{"formula": "Ti2SnO6", "sg": "C222", "xc": "PBEsol", "calculated VBM–CBM gap [eV]": 3.57}